triclinic Sr4BiV6MoO22 (space group P1, #1)
functional: r2SCAN
compression modulus: 77 GPa

scheelite-type LaAsO4
functional: r2SCAN
compression modulus: 138 GPa

rhombohedral Mn4Co8Ga3Ge (space group R-3m, #166)
functional: r2SCAN
compression modulus: 198 GPa

Mn4FeSi3 (space group P-31m)
functional: r2SCAN
compression modulus: 142 GPa

orthorhombic Er3InS6 (space group Cmc2_1, #36)
functional: r2SCAN
compression modulus: 71 GPa

triclinic Gd8Ga7BO24 (space group P-1, #2)
functional: r2SCAN
compression modulus: 146 GPa

monoclinic Hf2CuAs (space group P2_1/m, #11)
functional: r2SCAN
compression modulus: 153 GPa

hexagonal HfTa2GeC2 (space group P6_3/mmc, #194)
functional: r2SCAN
compression modulus: 232 GPa

trigonal BiTi2O6 (space group P-31m, #162)
functional: r2SCAN
compression modulus: 171 GPa

monoclinic La8P4Se3 (space group C2/m, #12)
functional: r2SCAN
compression modulus: 67 GPa

trigonal HfMo2O8 (space group P-31c, #163)
functional: r2SCAN+rVV10
compression modulus: 35 GPa

hexagonal Ta4GaC3 (space group P6_3/mmc, #194)
functional: PBEsol
compression modulus: 256 GPa

YN (space group F-43m)
functional: r2SCAN
compression modulus: 118 GPa

pyrite-type PdAs2
functional: r2SCAN+rVV10
compression modulus: 128 GPa

monoclinic K2In2Sb3 (space group P2_1/c, #14)
functional: r2SCAN+rVV10
compression modulus: 23 GPa

triclinic Sc2Se5O13 (space group P-1, #2)
functional: r2SCAN+rVV10
compression modulus: 42 GPa